monoclinic hafnia, C dopant on an O site adjacent to a F dopant on an O site, in its lowest form at each charge | HSE06 (remark: the pair may not be bound; an unsure charge correction; not checked against measurements) | relaxation volume for q = +4, E<sub>F</sub> at the VBM 1.8 Å³ | relaxation volume at charge +4, Fermi level at the bottom of the conduction band 2.1 Å³